| Formula | Case | Method | Remark | Mg 2p3/2 binding energy (referenced to the vacuum level of the adsorbate-free surface, calibrated to one measured line) [eV] |
|---|---|---|---|---|
| bare, unpassivated (100) MgO | surface Mg atom (bonded to 5 O, and to O of the adsorbate; level with the adsorbate-free surface's top heavy atom; one of 2 alike) beside intact adsorbed H2O2, surface concentration Γ = 0.71 nm⁻² | HSE06 ΔSCF on r²SCAN+rVV10 geometries | its calibration, in a metal, may not carry over | 54.04 |